Simulation summary

We ran ωB97X-D3(BJ) on gaseous Co(EtCp)(OH)⁺ (singlet, cation of: (ethylcyclopentadienyl)(hydroxo)cobalt) (remark: a ground state's spin is unsure) and found that its zero-point energy is 4.271 eV.
We ran ωB97X-D3(BJ) on gaseous Nb(O)H(OiPr)2⁺ (doublet, rearranged, cation of: hydridodiisopropoxooxoniobium) and found that its zero-point energy is 5.732 eV.
We ran ωB97X-D3(BJ) on gaseous Ge(hmds)2 (name: bis(bis(trimethylsilyl)amido)germanium) and found that its zero-point energy is 12.596 eV.
When gaseous Co(C2Me2)(CO)2(NO)⁻ (doublet, anion of: (2-butyne)dicarbonyl(nitrosyl)cobalt) is calculated with ωB97X-D3(BJ), the zero-point energy is 2.939 eV.